Computed values

Calculations on the point defect Ba(Cs) in caesium hydride (P-6m2) (1 in 18) with WC (remark: doubtful) yield a total spin magnetic moment of the cell of 0.271 μB and a largest single-site spin moment (m_max) of 0.007 μB.
Calculations on the neutral point defect Oᵢ in CdK₂N₁₂ (C2/m) (45-atom cell) with PBEsol yield a total spin magnetic moment of the cell of 2 μB.
With PBEsol+SOC, we obtain for the point defect Ce(La) (site 2 of 2) in SnLa₂SrO₆ (R3) (1 in 8) (remark: doubtful: the moment doesn't fit the electron count, so bands are partly filled on this k-mesh) a total spin magnetic moment of the cell of 0.872 μB, a largest single-site spin moment (m_max) of 0.841 μB and a largest orbital moment magnitude on any atom of 0.588 μB.
With r²SCAN+D4, we obtain for a neutral P vacancy (site 1 of 2) in Ga2PAs (Pmc21) (32-atom cell) (remark: doubtful) a total spin magnetic moment of the cell of 0.333 μB and a largest single-site spin moment (m_max) of 0.041 μB.
Calculations on the point defect Bi(Sn) in SnGe₂N₄ (I-42d) (1 in 4) with SCAN yield a total spin magnetic moment of the cell of 0.926 μB and a largest single-site spin moment (m_max) of 0.146 μB.
Calculations on the point defect Cr(Fe) in epsilon-elemental iron (1 in 36) with v2-sregTM (remark: doubtful: the cells may be in different spin or electronic states, so their differences needn't come from the stated change) yield a total spin magnetic moment of the cell of 0.802 μB.
Calculations on a neutral Ga vacancy in Sc3GaO6 (Cmc21) (40-atom cell) with TASK yield a total spin magnetic moment of the cell of 3 μB and a largest single-site spin moment (m_max) of 0.686 μB.
Calculations on the neutral point defect Alᵢ in Al₄In₂P₅Sb (P3m1) (36-atom cell) with PBEsol (remark: doubtful) yield a total spin magnetic moment of the cell of 0.332 μB and a largest single-site spin moment (m_max) of 0.026 μB.
Calculations on the neutral point defect V(Fe) in PtFeSc₂ (Fm-3m) (32-atom cell) with r2SCAN (remark: doubtful) yield a total spin magnetic moment of the cell of 4.053 μB.
With MS-B86bl, we obtain for the neutral point defect Asᵢ in AlGaAs₂ (Pm) (48-atom cell) a total spin magnetic moment of the cell of 1 μB and a largest single-site spin moment (m_max) of 0.160 μB.
With r²SCAN-L, we obtain for the point defect Re(Pt) in 1T-platinum(IV) sulfide (1 in 9) a total spin magnetic moment of the cell of 3.001 μB and a largest single-site spin moment (m_max) of 2.111 μB.
Calculations on the neutral point defect V(Al) (site 3 of 4) in Al₄Ga₂InN₇ (R3m) (42-atom cell) with r2SCAN (remark: doubtful: the moment doesn't fit the electron count, so bands are partly filled on this k-mesh) yield a total spin magnetic moment of the cell of 2.75 μB and a largest single-site spin moment (m_max) of 0.583 μB.
Calculations on the neutral point defect Oᵢ in CrLa₃BeS₇ (P6₃) (24-atom cell) with r²SCAN+rVV10 (remark: not the ground state) yield a total spin magnetic moment of the cell of 6 μB and a largest single-site spin moment (m_max) of 2.855 μB.
With PBEsol+SOC, we obtain for the neutral point defect V(Al) in AlGaMgO₄ (C2/m) (42-atom cell) a total spin magnetic moment of the cell of 2.998 μB, a largest single-site spin moment (m_max) of 0.513 μB and a largest orbital moment magnitude on any atom of 0.004 μB.
With HSE06, we obtain for P substituting for O in PuO2 (Fm-3m) (6.25% P) a total spin magnetic moment of the cell of 31 μB and a largest single-site spin moment (m_max) of 3.656 μB.
With HSE06, we obtain for the neutral point defect V(Rb) (site 3 of 3) in Au₂KRb₃Sb₂ (Pm) (32-atom cell) a total spin magnetic moment of the cell of 1 μB and a largest single-site spin moment (m_max) of 0.094 μB.
With TASK, we obtain for a neutral Pd vacancy in RaPdO3 (P63mc) (30-atom cell) a total spin magnetic moment of the cell of 3.994 μB and a largest single-site spin moment (m_max) of 0.452 μB.
Calculations on Fe substituting for Sc in thortveitite (Sc2Si2O7) (C2/m) (1 in 8) with r²SCAN+rVV10 yield a total spin magnetic moment of the cell of 5 μB and a largest single-site spin moment (m_max) of 4.114 μB.
Calculations on Bi substituting for Sn in Ca6SnO8 (Fm-3m) (1 in 4) with r2SCAN yield a total spin magnetic moment of the cell of 0.999 μB and a largest single-site spin moment (m_max) of 0.158 μB.
Calculations on the neutral point defect Sn(Cd) in SnCdK₂ (Cmcm) (32-atom cell) with PBEsol (remark: doubtful: the moment doesn't fit the electron count, so bands are partly filled on this k-mesh) yield a total spin magnetic moment of the cell of 1.142 μB and a largest single-site spin moment (m_max) of 0.147 μB.
With r2SCAN, we obtain for Mn substituting for Ir in Ir4Cu3O12 (Im-3) (1 in 8) (remark: doubtful) a total spin magnetic moment of the cell of 8.266 μB.
With r2SCAN, we obtain for the neutral point defect V(Pd) in PdRaO₂ (Cmcm) (32-atom cell) (remark: doubtful: the moment doesn't fit the electron count, so bands are partly filled on this k-mesh) a total spin magnetic moment of the cell of 1.26 μB and a largest single-site spin moment (m_max) of 0.264 μB.
With SCAN+rVV10, we obtain for the point defect Pb(In) in chalcopyrite silver indium ditelluride (1 in 8) (remark: doubtful: the moment doesn't fit the electron count, so bands are partly filled on this k-mesh) a total spin magnetic moment of the cell of 0.502 μB and a largest single-site spin moment (m_max) of 0.065 μB.
With r²SCAN+rVV10, we obtain for the point defect Cd(Sn) in ilmenite-type calcium tin oxide (1 in 6) a total spin magnetic moment of the cell of 2 μB and a largest single-site spin moment (m_max) of 0.286 μB.